DFT results

* threefold-coordinated F in 2 nm HfO2 on 1.205 nm SiO2 with a +0.4 V dipole: HSE06 trap levels in a Markov noise model with charge-sheet steps log10 of the telegraph noise in µV 1.93